Computed values

[LDA] ordered Na0.75Li0.25I (Cmmm, No. 65): computed largest energy gap near the Fermi level = 3.465 eV, computed E_gap (HOMO-LUMO) = 3.465 eV
[HSE06] Cs2AgBiBr6 (I4/mmm): computed largest energy gap near the Fermi level = 2.154 eV, computed E_gap (HOMO-LUMO) = 2.154 eV; vs expt.: Cs2AgBiBr6 (Fm-3m): band gap = 2.3 eV (indirect)